At the DFT (r2SCAN) level, ZnSc$_{8}$Hf$_{4}$Zr$_{2}$N$_{15}$ in No. 87 shows a net spin moment of 0.00 μB/atom.